Calculated properties

When phosphorus at the Σ3 (112)[11̄0] symmetric tilt grain boundary in fcc rhodium (solute on the Rh site 0.5 Å away from the interface plane, boundary area of 0.71 nm² per solute atom) is calculated with DFT (r2SCAN) (remark: this method missed its lab check), the ΔE_seg (bulk Rh substitutional reference, negative = exothermic segregation) is -0.73 eV.